Calculated properties

Calculations on CoRuAgCu [Pmm2] with GGA-PBEsol yield a volume per atom of 13.1 Å³ per atom.